Simulation summary

r²SCAN gives hexagonal Fe3MnW2 [P6_3/mmc, #194] a real part of the relative permittivity at 633 nm of -4.0 and an absorptive part ε2 of the complex permittivity for 633 nm light of 34.